crystal	system	functional	remark	Arrhenius activation energy for desorption of the gaseous product at 250 °C [eV]	250 °C desorption rate constant of the gaseous product, as log10(k/s⁻¹)
amorphous SiO2 with 4.1 OH per nm², carrying the product of O-H* + MoCp2H2 → O-MoH(C5H5)2* + H2	reaction MoH(C5H5)2* + H2 → MoH2(C5H5)2* + H* (with that H on an atom that held the fragment, and then MoC10H12 leaves to the gas), 1.45 nm² cell, gas at 10 Pa	transition-state theory on HSE06-D3(BJ)//r²SCAN+rVV10	not checked against measurements; one patch of a glass that a learned potential made; the precursor's own reaction is doubtful; the slab has a lower form	1.19	7.1
OH-terminated monoclinic HfO2(-111) (2.3 terminal and 2.3 bridging OH nm⁻²)	reaction C3H9OSi* + H* → C3H10OSi at a full inhibitor layer of (dimethylamino)trimethylsilane (bound by SiMe3(NMe2) + H* → SiC3H9* + C2H7N; 3.1 per nm²), 1.31 nm² supercell	transition-state theory on ωB97M-V//r²SCAN+rVV10	r2SCAN+rVV10 missed its lab check on layers' densities and losses	1.29	5.9